Computed values

formula; case; functional; remark; result
2×1-reconstructed Si(100) with both atoms of each dimer terminated by one H apiece; reaction Si-H* + SnCl4 → Si-SnCl3* + HCl, 1.18 nm² cell; optB88-vdW//r²SCAN+rVV10; "r2SCAN+rVV10 missed its lab check on barriers; an approximate top, which may be no true saddle"; "transition-state energy relative to the adsorbed state 1.08 eV; E_TS relative to the separated reactants 0.58 eV"
Ru(0001) (clean surface); "reaction TaCl5 → TaCl4* + Cl* at a full inhibitor layer of butanethiol (bound by BuSH → C4H9S* + ½ H2; 5.7 per nm²), 1.57 nm² cell, gas at 10 Pa"; transition-state theory on rev-vdW-DF2//r²SCAN+rVV10; "not checked against measurements; an unconfirmed saddle; the inhibitors move aside, over an unknown barrier; with estimated vibrations"; log10 of the rate constant from the adsorbed state in s⁻¹ at 400 °C -1.9